First-principles data

Crystal & System & Theory & Remark & D(0 K) [eV] \\
\hline
the gas-phase dissociation TiPhCl3⁺ → TiCl3 + Ph⁺ & - & ωB97M-V//ωB97X-D3(BJ) & not checked against measurements & 1.46 \\
bond cleavage in isolated Ga(CF$_3$)$_3$⁻ giving Ga(CF$_3$)$_2$⁻ + CF$_3$ & - & ωB97M-V//ωB97X-D3(BJ) & not checked against measurements & 2.42 \\
the gas-phase dissociation Hf(SiCl3)Cl3⁺ (rearranged) → HfCl3⁺ + SiCl3 & - & ωB97M-V//ωB97X-D3(BJ) & not checked against measurements & 1.95 \\
loss of CO from gas-phase ZnCl$_2$(CO)⁺ to form ZnCl$_2$⁺ & - & ωB97M-V//ωB97X-D3(BJ) & not checked against measurements & 1.23 \\
gas-phase unimolecular decomposition of the B$_2$Br$_4$ cation to BBr$_2$BBr + Br⁺ & parent molecule: diboron tetrabromide & ωB97M-V//ωB97X-D3(BJ) & not checked against measurements & 5.99 \\
gas-phase dissociation AlH2Me⁺ → AlH2 + CH3⁺ & - & ωB97M-V//ωB97X-D3(BJ) & not checked against measurements & 3.78 \\
gas-phase dissociation SbEt3⁺ → SbEt2 + C2H5⁺ & - & ωB97M-V//ωB97X-D3(BJ) & not checked against measurements & 2.81 \\
the gas-phase dissociation ZnCl(hfac)⁺ → Zn(hfac) + Cl⁺ & hfac: hexafluoroacetylacetonato & ωB97M-V//ωB97X-D3(BJ) & not checked against measurements & 7.46 \\
SbF$_2$⁻ formation by gas-phase elimination of atomic H from SbHF$_2$⁻ & - & ωB97M-V//ωB97X-D3(BJ) & not checked against measurements & 2.37 \\
gas-phase dissociation SiMe3(dmae)⁺ → SiMe3 + dmae⁺ (rearranged) & dmae: 2-dimethylaminoethoxo & ωB97M-V//ωB97X-D3(BJ) & not checked against measurements & 2.58 \\
gas-phase dissociation ZrF3(NMe2)⁻ → ZrF2(NMe2)⁻ + F & - & ωB97M-V//ωB97X-D3(BJ) & not checked against measurements & 6.33 \\
gas-phase dissociation EtSH⁻ (in loosely held pieces) → CH2CH2SH + H⁻ & parent molecule: ethanethiol & ωB97M-V//ωB97X-D3(BJ) & not checked against measurements; the ion is at best metastable & 2.81 \\
reaction BBr⁺(g) → B(g) + Br⁺(g) & - & ωB97M-V//ωB97X-D3(BJ) & not checked against measurements & 6.39 \\
gas-phase dissociation Ru(cod)(CO)2⁺ → Ru(cod)(CO)⁺ + CO & cod: 1,5-cyclooctadiene & ωB97M-V//ωB97X-D3(BJ) & not checked against measurements; far from the other functionals & 1.58 \\
gas-phase dissociation ZrF4(NHMe2)⁺ (in loosely held pieces) → ZrF3(NHMe2) + F⁺ & - & ωB97M-V//ωB97X-D3(BJ) & not checked against measurements & 15.29 \\
loss of O$_2$CH from gas-phase Ir(O$_2$CH)$_2$⁺ to form Ir(O$_2$CH)⁺ & - & ωB97M-V//ωB97X-D3(BJ) & not checked against measurements & 4.37 \\
gas-phase unimolecular decomposition of the VBr$_3$ cation to VBr$_2$ + Br⁺ & - & ωB97M-V//ωB97X-D3(BJ) & not checked against measurements; unsure, as CCSD(T) disagrees & 5.15 \\
WOCl$_3$⁻ formation by gas-phase elimination of atomic Cl from WOCl$_4$⁻ & - & ωB97M-V//ωB97X-D3(BJ) & not checked against measurements & 4.08 \\
gas-phase dissociation GeMeEt⁻ → GeMe + C2H5⁻ & - & ωB97M-V//ωB97X-D3(BJ) & not checked against measurements & 3.31 \\
gas-phase dissociation Zn(OSiMe3)2⁺ → Zn(OSiMe3) + OSiMe3⁺ (rearranged) & - & ωB97M-V//ωB97X-D3(BJ) & not checked against measurements & 1.40 \\
reaction AlCl2(NH2)⁺(g) → AlCl(NH2)(g) + Cl⁺(g) & - & ωB97M-V//ωB97X-D3(BJ) & not checked against measurements & 8.26 \\
gas-phase dissociation n-C4F9⁻ → CF3CF2CF2CF⁻ + F & parent molecule: nonafluorobutyl radical & ωB97M-V//ωB97X-D3(BJ) & not checked against measurements & 4.76 \\
gas-phase dissociation InCl2(OSiMe3)⁺ → InCl(OSiMe3) + Cl⁺ & - & ωB97M-V//ωB97X-D3(BJ) & not checked against measurements & 7.65 \\
the gas-phase dissociation FeCpH(CO)⁻ → FeH(CO) + Cp⁻ & - & ωB97M-V//ωB97X-D3(BJ) & not checked against measurements & 2.34 \\